First-principles data

With DFT (PBEsol), we obtain for Zn2PI (P3m1) a calculated electronic band gap of 0.7 eV.
Calculations on HgCdSeTe (R3m) with DFT (PBE) yield a cell volume per atom of 33 Å^3/atom.